Crystal & Symmetry & Case & Functional & Result \\
\hline
Hf$_{3}$NbO & No. 166 & - & HSE06 & mean density of states in a window of roughly ±0.4 eV centred on E$_{F}$ 0.403 states/eV per atom \\
IrCoNi2Al4 & I4mm & neutral Al-on-Ir antisite, 32-atom cell & HSE06 & mean density of states in a window of roughly ±0.4 eV centred on E$_{F}$ 0.326 states/eV per atom \\
CaAu$_{6}$Ge$_{2}$ & No. 123 & neutral calcium self-interstitial, 36 atoms per supercell & LDA & mean density of states in a window of roughly ±0.4 eV centred on E$_{F}$ 0.307 states/eV per atom \\
TiTaWRu & No. 99 & - & optB86b-vdW & mean density of states in a window of roughly ±0.4 eV centred on E$_{F}$ 0.584 states/eV per atom \\
Ru$_{2}$Si & No. 62 & lead on the ruthenium site (site 2 of 2), site fraction 1/16 & SG4 & mean density of states in a window of roughly ±0.4 eV centred on E$_{F}$ 0.751 states/eV per atom \\
In2BSb3 & I-4m2 & - & r2SCAN & mean density of states in a window of roughly ±0.4 eV centred on E$_{F}$ 0.122 states/eV per atom \\
Ni$_{2}$In$_{3}$ & No. 164 & erbium on the indium site (11-fold site), site fraction 1/18 & optB88-vdW+U+SOC & mean density of states in a window of roughly ±0.4 eV centred on E$_{F}$ 0.375 states/eV per atom; total spin magnetic moment of the cell 2.977 μB; largest atomic spin magnetic moment 2.867 μB; highest atom-resolved orbital moment m$_{L}$ in absolute value 2.127 μB \\
Ca2Ir4ZnP3 & P-4m2 & neutral Ir vacancy (site 2 of 3), 30-atom cell & r2SCAN+D3(BJ) & mean density of states in a window of roughly ±0.4 eV centred on E$_{F}$ 0.399 states/eV per atom \\